At the B3LYP-D4/C-PCM with 12 explicit outer waters level, [Ru(C$_5$H$_7$O$_2$)$_2$(H$_2$O)$_2$]⁺(aq) (octahedral, doublet, ligand bound by 4 carbonyl O; ligand, in any protonation state: acetylacetonate) shows a mean Ru–O(carbonyl) bond length of 2.007 Å, a mean Ru–O(water) bond distance of 2.077 Å, a number of hydrogen bonds donated to outer-sphere water molecules of 4 and a total number of HBs accepted from the outer solvating waters of 5.